Simulation summary

At the DFT (PBEsol) level, InAlO3 (space group Pm-3m) shows a density of states within about 0.2 eV of the Fermi energy of 0.260 states/eV per atom.